{"compound": "LuBiO₂S", "space_group": "P3m1", "method": "PBEsol", "low-frequency dielectric constant": 27.9}
{"compound": "BaAg2TiF8", "space_group": "P2/m", "method": "r2SCAN", "low-frequency dielectric constant": 10.2}
{"compound": "rhombohedral KNbO₃", "space_group": "R3m", "system": "-2% biaxial strain parallel to (112̄0)", "method": "r2SCAN+D3(BJ)", "remark": "doubtful", "low-frequency dielectric constant": 127.0, "measured": "unstrained KNbO3 (Amm2): static permittivity 700 (293 K, approximate value)"}
{"compound": "cesium potassium gold phosphide CsKAuP", "space_group": "Ama2", "system": "cell parameters taken from RbKAuP", "method": "PBEsol", "remark": "doubtful", "low-frequency dielectric constant": 13.8}